Computed values

| Compound | Symmetry | Method | Average Ba Bader charge [e] | Average Sr Bader charge [e] | Average Ca Bader charge [e] |
|---|---|---|---|---|---|
| ordered Ba0.4Sr0.1Ca0.5 | #123 | r²SCAN | 0.64 | 0.87 | -0.69 |